DFT results

DFT-PBEsol predicts that Al-site Ti at the [001] symmetric tilt Σ5 (210) boundary in the L1₂ intermetallic Al3Sc (1.12 nm² per solute atom) (remark: not checked against measurements) has a free-surface minus interface segregation energy per solute atom (Rice-Wang, negative = embrittling), with the most stable site on either fracture surface of 0.22 eV. DFT-PBEsol gives randomly placed interstitial H atoms in Cu [Fm-3m] (2.9 per 100 lattice sites) a typical nearest-neighbor distance d(H–H) of 3.80 Å, a typical dNN(H→Cu) of 1.81 Å and a typical nearest-neighbor distance d(Cu–Cu) of 2.50 Å. PBE0-D3(BJ)//ωB97X-D3(BJ) predicts that the gas-phase addition of BH3 to MoO2I2 to form MoH(O)(BH2O)I2 (remark: not checked against measurements; one step's saddle wasn't found in DFT) has an enthalpy of the singlet transition state for step 2 of 2 relative to the separated reactants at 298 K of -71.8 kJ/mol. r2SCAN+rVV10 predicts that the reaction Ga (adatom) + Si (top layer) → Ga (top layer) + Si (adatom) (an adatom's exchange into the top layer) on clean strained Si(001)-(2×1), ε∥ = −3.0% (slab model with a 2.22 nm² lateral cell) (remark: not checked against measurements; a bare dimer is flat rather than buckled in some state) has an E_rxn of 0.66 eV. r2SCAN-D4//ωB97X-D3(BJ) gives the gas-phase dissociative electron attachment e⁻ + ZrCpF2 → ZrF2 + Cp⁻ (remark: not checked against measurements; a ground state's spin is unsure) a minimum energy thermochemically required for the reaction at 0 K of 2.78 eV. r2SCAN-D4//ωB97X-D3(BJ) predicts that the dissociative (e,2e) ionization of gas-phase Os(OH) to OH⁺ and neutral Os (remark: not checked against measurements; includes a large, rough spin-orbit shift) has a minimum energy thermochemically required for the reaction at 0 K of 17.00 eV. HSE06-D3(BJ) on r2SCAN+rVV10 geometries gives a single Ne atom on freestanding pristine hexagonal 2L-SiO2 (at the bottom of the physisorption potential well) a calculated HOMO–LUMO gap at the Γ point in a periodic sheet of 84 atoms of 7.34 eV. PBE0-D3(BJ)//ωB97X-D3(BJ) gives the gas-phase dissociative electron attachment e⁻ + YOBr → YO + Br⁻ (remark: not checked against measurements) a minimum energy thermochemically required for the reaction at 0 K of 0.81 eV.